Computed values

| compound | space group | method | optical dielectric constant calculated with r2SCAN |
|---|---|---|---|
| Bi<sub>2</sub>MgO<sub>4</sub> | C2/m, no. 12 | r²SCAN | 4.96 |